At the DFT-PBEsol level, ordered Ta₁.₅Nb₀.₅S₅ in P1 shows an energy of mixing from Ta2S5 and Nb2S5 in the C2/c structure of -0.229 meV/atom.